Simulation summary

MgTiN2 (space group Pnma) / r2SCAN meta-GGA / mean longitudinal polar phonon: 69 meV
Ba2MgSe3 (space group Pnma) / r2SCAN+rVV10 and r2SCAN / mean longitudinal polar phonon: 23 meV
Sc3Al3C2O5 (space group P6_3/mmc, hexagonal) / r2SCAN meta-GGA / mean longitudinal polar phonon: 79 meV
ZnAlON (space group Pmc2_1, orthorhombic) / r2SCAN meta-GGA / mean longitudinal polar phonon: 79 meV
Ga5P3Te2S (space group Pmm2) / r2SCAN meta-GGA / mean longitudinal polar phonon: 32 meV
LaSeCl (space group Pnma, orthorhombic) / r2SCAN+rVV10 and r2SCAN / mean longitudinal polar phonon: 26 meV
Ba4As2O (space group I4mm, tetragonal) / r2SCAN+rVV10 and r2SCAN / mean longitudinal polar phonon: 21 meV
MgGaAlTe2Se2 (space group P1, triclinic) / r2SCAN+rVV10 and r2SCAN / mean longitudinal polar phonon: 32 meV
ZnGaAlSe4 (space group I-4, tetragonal) / r2SCAN meta-GGA / mean longitudinal polar phonon: 33 meV
LaZnAsO (space group R-3m, rhombohedral) / r2SCAN meta-GGA / mean longitudinal polar phonon: 41 meV
zinc aluminum telluride (space group P-42m, tetragonal) / r2SCAN+rVV10 and r2SCAN / mean longitudinal polar phonon: 29 meV
tetragonal spinel zinc orthogermanate / r2SCAN meta-GGA / mean longitudinal polar phonon: 73 meV
alpha-tin(II) selenide / r2SCAN+rVV10 and r2SCAN / mean longitudinal polar phonon: 22 meV
Ca2YVO6 (space group P2_1/c, monoclinic) / r2SCAN meta-GGA / mean longitudinal polar phonon: 76 meV
dimagnesium silicide (space group Fm-3m, cubic) / r2SCAN meta-GGA / mean longitudinal polar phonon: 44 meV
zinc diselenite (space group Pbcn, orthorhombic) / r2SCAN meta-GGA / mean longitudinal polar phonon: 52 meV